Computed values

intermetallic VRh2 (Pnma), (010) facet, 8.1 Å slab by DFT (PBEsol) → surface energy 2.56 J/m2
Y4NbN5 (I4) by DFT-LDA → density of states within about 0.2 eV of the Fermi level 0.284 states/eV per atom
Cs2CO3 (P21/c), phosphorus atom occupying an oxygen lattice site (site 1 of 3), site fraction 1/12 by DFT (PBEsol) → lattice constant a 6.192 Å, lattice constant b 10.43 Å, lattice constant c 8.249 Å, mean distance from the doped site to its nearest neighbour 1.800 Å, change in volume per atom 5.461 %
Cd2Hg2SeTe3 (P-4m2) by MACE-MPA-0 (machine-learned potential) → elastic constant C44 19.15 GPa, Poisson's ratio (Hill average) 0.333